Computed values

With r2SCAN with HSE06's shift, we obtain for amorphous (HfO<sub>2</sub>)<sub>0.5</sub>(ZrO<sub>2</sub>)<sub>0.42</sub>(GeO<sub>2</sub>)<sub>0.08</sub> (remark: a learned potential made the glass) a computed optical gap E<sub>opt</sub> from Tauc extrapolation of 5.21 eV and a refractive index n at λ = 633 nm of 2.108.

Calculations on amorphous (ZrO<sub>2</sub>)<sub>0.51</sub>(SiO<sub>2</sub>)<sub>0.35</sub>(HfO<sub>2</sub>)<sub>0.14</sub> with r2SCAN with HSE06's shift (remark: a learned potential made the glass) yield a computed optical gap E<sub>opt</sub> from Tauc extrapolation of 5.40 eV and a refractive index n at λ = 633 nm of 1.942.